Simulation summary

A neutral missing silicon atom (V$_\text{Si}$) in GeSiO$_{4}$ (P-42$_{1}$m) (supercell of 24 atoms) was studied in DFT-PBEsol, where its average outward relaxation of the first-neighbor shell around the defect equals 0.097 angstrom and its displacement d$_{max}$ of the most displaced host atom equals 0.132 angstrom.
a (11-20)-oriented InNaSe$_{2}$ surface (R-3m) (d$_{slab}$ = 7.9 Å) was studied in HSE06@PBE, where its conduction band minimum below the vacuum level equals 3.4 eV.
Within DFT-PBE, a (100)-oriented Mg$_{6}$SiGe$_{2}$ surface (Immm) (d$_{slab}$ = 4.5 Å) is found to have a conduction band minimum below the vacuum level of 3.4 eV.
NbTaAl$_{2}$O$_{8}$ (P2) was studied in PBE0@PBE, where its calculated energy band gap equals 5.9 eV.
The (111) surface of L12 Ni3Mn (Pm-3m) (6.1 Å film) was studied in DFT-PBEsol, where its calculated energy band gap equals 0.0 eV. When bulk Ni3Mn (ordered fcc, Pm-3m) is measured, the band gap is 0 eV (metallic, no gap).
The (11-20) surface of delafossite CuInO2 (R-3m) (9.9 Å film) was studied in DFT-PBEsol, where its conduction band minimum below the vacuum level equals 4.3 eV.
InScSiGeO$_{7}$ (P1) was studied in DFT (r2SCAN), where its mean atomic volume equals 12 A^3/atom.
Within HSE06@PBE, a (101)-oriented InRbTe$_{2}$ surface (I4/mcm) (d$_{slab}$ = 5.6 Å) is found to have a conduction band minimum below the vacuum level of 2.3 eV.
Within HSE06@PBE, the (100) surface of SrHBr (P4/nmm) (8.4 Å film) is found to have a calculated energy band gap of 4.8 eV.
An atomically thin sheet of Sb$_{8}$Se$_{6}$Te$_{3}$S$_{3}$ was studied in DFT (LDA) (remark: doubtful), where its conduction band minimum below the vacuum level equals 4.4 eV.
Within PBE+D3(BJ), a neutral missing indium atom (V$_\text{In}$) (site 2 of 3) in GaIn$_{3}$TeSe$_{3}$ (P3m1) (supercell of 32 atoms) is found to have an average outward relaxation of the first-neighbor shell around the defect of -0.741 angstrom and a displacement d$_{max}$ of the most displaced host atom of 1.328 angstrom.
InAlSb$_{2}$ (P-4m2) was studied in revTPSS (remark: doubtful: it includes the strain energy of another functional's geometry), where its mixing energy relative to InSb and AlSb in the F-43m structure equals 7.871 meV per atom.
a (11-20)-oriented AlInP$_{2}$ surface (R3m) (d$_{slab}$ = 4.0 Å) was studied in DFT-PBE, where its calculated energy band gap equals 2.2 eV. In the lab, Al0.5In0.5P (alloy, F-43m) shows a smallest direct gap of 2.61 eV (film, 6e+17 carriers per cm³, p-type cladding layer in laser structure, photoreflectance).
A neutral missing silicon atom (V$_\text{Si}$) in MoGeSi (I4mm) (27-site supercell, all Δμ = 0 relative to the elemental phases) was studied in DFT-PBEsol, where its energy of formation equals 2.6 eV.
a (11-20)-oriented Pb$_{2}$SSe surface (R-3m) (d$_{slab}$ = 4.3 Å) was studied in DFT-PBE, where its specific surface energy equals 0.2 J/m².
TaSiC$_{2}$ (P6$_{3}$mc) was studied in SevenNet-l3i5 (machine-learned potential), where its lowest ω$_{opt}$(Γ) (< 0 if imaginary) equals 59.06 cm^-1.